Calculated properties

crystal; symmetry; system; theory; remark; result; measured
GeO7ScSiY; P1, no. 1; -; r2SCAN; doubtful; direction-averaged hole mass m_h (harmonic mean) 2.507 m0; -
ordered Ge0.25Si0.75(11-20); R3m, no. 160; 7.8-Å-thick slab passivated with hydrogen; PBE; -; conduction band minimum below the vacuum level 3.45 eV; -
Ag3C4LiMg2O12; P1, no. 1; -; SevenNet-l3i5 (machine-learned potential); -; cell volume per atom 11.4 Å^3/atom; -
CoGeNiSi(001); P21, no. 4; film thickness 4.6 Å; PBE; -; work function 4.52 eV; -
C3HfTa2(001); I4/mmm, no. 139; film thickness 6.7 Å; r2SCAN; -; "mean nearest-neighbour distance 2.188 Å; height difference between the highest and lowest nuclei in the film 4.654 Å; shortest interatomic distance 2.109 Å"; -
ordered InTe0.5Se0.5; -; nanosheet; MACE-MPA-0+D3(BJ) (machine-learned potential); -; ΔE_f -0.31 eV atom⁻¹; -
ordered Sn0.2Si0.7Ge0.1; Cm, no. 8; -; r2SCAN; -; electron effective mass m* 0.28 m0; -
Sr4Te3Se; Pm-3m; -; PET-OMAD-S (machine-learned potential); -; bulk modulus K 39 GPa; -
Ge3SSeTe; P3m1, no. 156; neutral missing S atom, relative to the pure elements, supercell of 24 atoms; MACE-MPA-0 (machine-learned potential); -; formation energy E_f 1.50 eV; -
GeS2Se6SiSn2; -; nanosheet; PBE; -; ΔE_f -0.27 eV atom⁻¹; -
HfMo3N6Nb2; P-62m, no. 189; -; PBEsol; -; "polycrystalline P-wave velocity 7.888 km/s; transverse sound velocity v_t of the polycrystalline aggregate 4.517 km/s; Θ_D (elastic) 684.2 K"; -
CoFe2Pd; P4/mmm, no. 123; -; PET-OMat-S (machine-learned potential); -; "G_Hill 58.58 GPa; Young's modulus E in the Hill approximation 157.6 GPa; elastic tensor component C11 229.0 GPa; elastic tensor component C12 110.6 GPa; elastic tensor component C13 158.5 GPa; elastic tensor component C33 232.0 GPa"; -
Bi3SbTe6; -; As substitutional on Te (site 4 of 6) in a sheet, 1 out of 12; PBE; doubtful: the moment doesn't fit the electron count, so bands are partly filled on this k-mesh; "net spin magnetization integrated over the cell 0.778 μB; maximum local spin moment 0.083 μB"; -
ordered Sn0.5Ge0.5O2(010); Cmmm, no. 65; film thickness 13.1 Å; LDA; doubtful: it includes the strain energy of another functional's geometry; surface energy per unit area 1.35 J m⁻²; -
rhombohedral elemental antimony; -; -; PBE; -; "lattice parameter a 4.375 Å; unit-cell edge length c 11.57 Å; crystallographic density D_x 6.329 g/cm3; mean nearest-neighbour distance 2.951 Å; average distance d_avg from Sb to the 3 nearest atoms 2.951 Å"; a = 4.3, c = 11.24 Å (A7, hexagonal axes), density = 6.68 g/cm³ (alpha (grey), rhombohedral, 298 K)
LaMnSi; P4/nmm, no. 129; neutral missing Si atom, 24 atoms per supercell; PBE; -; "density of electronic states g(E) within roughly 0.4 eV on either side of the Fermi level 0.939 states/eV per atom; spin polarization ratio near the Fermi energy -43.85 %; net spin magnetization integrated over the cell 16 μB; maximum local spin moment 2.374 μB"; -
ZrTiO4; P21; (001) surface, 10.3 Å film; SevenNet-l3i5+D3(BJ) (machine-learned potential); -; surface energy per unit area 2.37 J m⁻²; -
GeN2OSi(010); Cm, no. 8; film thickness 6.0 Å; r²SCAN+rVV10; -; theoretical minimum direct energy gap 2.439 eV; -
HfC (hafnium(IV) carbide); -; (001) surface slab, t ≈ 14 Å, outermost Hf atoms replaced with Nb; PBEsol; -; "mean nearest-neighbour distance 2.194 Å; thickness between the outermost atoms 11.41 Å; minimum distance d_min from a substitution site to any atom in the rest of the slab 2.037 Å"; -
ordered PbS0.5Se0.5(11-20); R-3m, no. 166; film thickness 6.5 Å; PBEsol; doubtful: it includes the strain energy of another functional's geometry; surface energy per unit area 0.63 J m⁻²; -
Tl3AsSe3; R3m; -; RPBE; -; direction-averaged hole mass m_h (harmonic mean) 0.305 m0; -
Ca2HfO6Sn; P4mm, no. 99; -; PBEsol; doubtful; direction-averaged hole mass m_h (harmonic mean) 1.631 m0; -
ReS8W3; Pmm2, no. 25; -; r²SCAN+rVV10; -; density of electronic states g(E) within roughly 0.4 eV on either side of the Fermi level 0.214 states/eV per atom; -
AlGaInSb3; Cm, no. 8; -; PBEsol; -; "lattice parameter a 7.669 Å; unit-cell edge length b 13.29 Å; unit-cell edge length c 7.673 Å; crystallographic density D_x 5.191 g/cm3; mean nearest-neighbour distance 2.680 Å; cell angle beta (conventional cell) 109.3 deg"; -